DFT results

Crystal	Symmetry	System	experiment	Method	Remark	Result
NaCuHfSe3	P2_1/m	-	-	DFT (r2SCAN)	-	E_f -1.23 eV atom⁻¹
Hf4AgB6Bi	P3m1	-	-	DFT-PBEsol	-	volume per atom 12.9 Å^3/atom
BeIn15As15Se	Cm	-	-	HSEsol	-	computed energy band gap 0.61 eV
CdCl2·H2O	C2/m	-	-	r2SCAN+rVV10	-	density ρ 3.34 g cm⁻³; decomposition energy ΔEd (compound minus competing phases) 51 meV per atom; cohesive energy Ec 3.11 eV atom⁻¹
Rb2PtH4	P4_2/mnm	-	-	hybrid DFT (HSE06)	-	computed energy band gap 4.45 eV
BaW4N6	Pmm2	-	-	DFT (r2SCAN)	-	magnetization M 0.00 Bohr magnetons per atom
LiBaMgAlGeN4	I-4	-	-	DFT (r2SCAN)	-	E_f -0.94 eV atom⁻¹
SrBeGeO4	P6_3	(0001) surface plane	-	DFT (r2SCAN)	may be polar	surface energy σ 1.38 J/m2
Ni23CuSn4Ge2TeSe3	P4mm	-	-	DFT (r2SCAN)	-	volume per atom 13.1 Å^3/atom
SnTcSb10As12Te36	Pm	-	-	r2SCAN+rVV10	-	computed energy band gap 0.00 eV
LaInS2	P63/mmc	(0001) surface	-	r2SCAN+rVV10	-	surface energy σ 0.21 J/m2
Laves phase Mg2Ir3Si	-	-	-	DFT (r2SCAN)	-	magnetization M 0.00 Bohr magnetons per atom
Ge3Se5	P-3m1	(10-11) surface plane	-	DFT-PBEsol	-	surface energy σ 0.30 J/m2
ordered LiTa0.5Nb0.5O2	P-6m2	-	-	DFT (r2SCAN)	-	density ρ 7.69 g cm⁻³; decomposition energy ΔEd (compound minus competing phases) 0 meV per atom; cohesive energy Ec 6.19 eV atom⁻¹
Cu2CdSiSe4	I-42m	(001) surface	-	DFT (r2SCAN)	-	valence band maximum below the vacuum level 4.96 eV
GdSc15O24	P1	-	-	hybrid DFT (HSE06)	-	computed energy band gap 4.82 eV
Na12(CN2)5	C2/m	-	-	r2SCAN+rVV10	-	compression modulus 35 GPa
Pt9Au6B2	P31m	-	-	DFT (r2SCAN)	-	compression modulus 207 GPa
CsLuO2	I-42d	-	CsLuO2 (phase not stated): density 7.8 g/cm³	DFT (r2SCAN)	-	density ρ 6.24 g cm⁻³; decomposition energy ΔEd (compound minus competing phases) 19 meV per atom; cohesive energy Ec 5.52 eV atom⁻¹
LiGaSiO4	Imma	-	-	DFT (r2SCAN)	-	density ρ 4.39 g cm⁻³; decomposition energy ΔEd (compound minus competing phases) 116 meV per atom; cohesive energy Ec 5.40 eV atom⁻¹
Ni2SnO4	Fd-3m	-	-	r2SCAN+U	-	compression modulus 184 GPa
MgSnF6	R-3	-	-	r2SCAN+rVV10	-	computed energy band gap 6.29 eV
Ni2TiRe2TeO14	P3	-	-	r2SCAN+U+rVV10	the magnetic order is undecided	magnetization M 0.00 Bohr magnetons per atom
Ti19N20	Pmmm	-	-	DFT (r2SCAN)	-	density ρ 5.27 g cm⁻³; decomposition energy ΔEd (compound minus competing phases) 45 meV per atom; cohesive energy Ec 6.61 eV atom⁻¹; Fermi-level density of states 0.39 per eV per atom